Computed values

Crystal, Symmetry, Case, Theory, Remark, Result
clean (110) surface of molybdenum, -, "tetrakis(tert-butoxo)hafnium adsorbed, 10 Pa gas pressure, 1.54 nm² cell", transition-state theory on optB88-vdW//r2SCAN+rVV10, not checked against measurements, "log10 of the equilibrium site occupancy (fraction of sites) by the intact molecule at 250 °C, neglecting reactions 0.0"
gas-phase dissociative electron attachment e⁻ + BCl(OiPr) → BCl + OiPr⁻, -, -, B2GP-PLYP-D3(BJ)//ωB97X-D3(BJ), not checked against measurements, thermochemical threshold at 0 K 2.58 eV
a-InGaZnO₄ (cooling rate 270 K/ps), -, "O atom (neighbours Ga at 1.89 Å (which has 4 O), Zn at 1.99 Å (4 O), Zn at 2.02 Å (4 O), Ga at 2.08 Å (5 O)), non-defective cell, melt-quench realization 8", r2SCAN, not checked against measurements; a learned potential made the glass, initial-state O 1s core-level binding energy shift relative to the O average in the defect-free film 0.24 eV
Pmmn Cu3Al(100) roughened by a half-monolayer strip of its own atoms between two straight steps, -, "steps about 15.4 Å apart, 138 Å² surface cell, with the a axis shorter than b", r2SCAN + Boltzmann transport, this method missed its lab check on pure metals, "diffuse scattering fraction 1 - p (0 for specular scattering) 0.436; Δρ·d per surface, thick-film limit, averaged over current directions 7.30 μΩ cm nm; Δρ_∥·t per surface in the large-thickness limit (current parallel to the steps, along [001]) 5.14 μΩ cm nm; single-surface contribution to Δρ·d in a thick film with [010] current transverse to the steps 9.46 μΩ cm nm"
gaseous Hf(OiPr)2⁺, -, "doublet, cation of: diisopropoxohafnium", ωB97X-D3(BJ), -, Hirshfeld atomic charge of Hf 1.02 e; Hirshfeld charge on each isopropoxo ligand -0.01 e; spin population (Hirshfeld) of the hafnium atom 0.97; Hirshfeld spin population on each isopropoxo ligand 0.02
amorphous SiO₂ with 4.1 OH/nm², -, "reaction O-H* + Ru(EtCp)2 → O-Ru(EtCp)* + EtCpH (Ru(EtCp)2 = bis(ethylcyclopentadienyl)ruthenium) at a full inhibitor layer of benzotriazole (bound by benzotriazole + OH* → C6H4N3* + H2O; 2.1 per nm²), 10 Pa gas pressure, 1.45 nm² cell", transition-state theory on HSE06-D3(BJ)//r2SCAN+rVV10, not checked against measurements; an unconfirmed saddle; one patch of a glass that a learned potential made; the separated products may be too high; the slab has a lower form; with estimated vibrations, "log10 of the net turnover frequency in s⁻¹ at 150 °C, neglecting competing reactions -23.4; log10 of the net turnover frequency in s⁻¹ at 250 °C, neglecting competing reactions -19.6; log10 of the net turnover frequency in s⁻¹ at 350 °C, neglecting competing reactions -16.9"
amorphous 3:1:2 indium-gallium-zinc oxide, -, "O atom (bonded to 3 Ga; 2.70 Å from the defect) at an O vacancy holding one H (charge -1; as H on metal; the missing O was bonded to 2 In and 1 Ga; nearest metals Ga at 1.8 Å, In at 2.2 Å, In at 2.4 Å, Ga at 3.4 Å and Zn at 3.5 Å)", LAK on r2SCAN geometries, "such values missed their lab check; a learned potential made the glass; it may ionize in a larger cell; metals trap two of the electrons, and in HSE06 such forms are almost never as stable as charge +1", ¹⁷O quadrupolar coupling constant C_Q 5.40 MHz
wurtzite ZnO, P63mc, "N on O's site, charge +1, spin 1, about C1 symmetry", PBEsol on HSE06 geometries, this charge is never the stable one, combined contribution of all nitrogen atoms to the net spin magnetisation 1.02 electrons; combined contribution of all oxygen atoms to the net spin magnetisation 0.66 electrons; combined contribution of all zinc atoms to the net spin magnetisation 0.32 electrons
gaseous Zr(OMe)4(CO), -, name: carbonyltetramethoxozirconium, binary-encounter-Bethe (BEB) theory on Hartree-Fock orbitals with an ωB97M-V threshold, not checked against measurements; Hartree-Fock's electronic state may differ from DFT's, maximum total electron-impact ionization cross section 24.2 Å²; electron energy E_max at peak ionization cross section 86 eV
gas-phase reaction SiH2Br2 → SiHBr2 + H, -, -, ωB97M-V//PBE0-D3(BJ) in PySCF, not checked against measurements, enthalpy of reaction at 298 K 377.6 kJ/mol
(201) twinning interface in monoclinic HfO₂, -, -, r2SCAN, "from thin grains and few k-points, so it can be tenths of an eV off; the two grains' band edges are offset, which narrows the gap", highest filled level measured from the bulk valence band maximum -0.02 eV; lowest unoccupied state energy referenced to the bulk conduction-band minimum 0.18 eV
amorphous 10:1:1 indium-gallium-zinc oxide, -, "O atom (of a hydroxyl; neighbours In at 2.13 Å (which has 6 O), In at 2.25 Å (6 O), In at 2.34 Å (6 O); H at 1.008 Å; 1.01 Å from the defect) at interstitial H (charge +1; as a hydroxyl; nearest metals Zn at 2.2 Å, In at 2.6 Å, In at 2.7 Å, In at 2.8 Å and In at 2.9 Å)", r2SCAN ΔSCF, "a learned potential made the glass; without the cell's charged background, about 0.2 eV higher per unit of positive charge", O 1s BE shift vs. mean O BE of the defect-free film 1.47 eV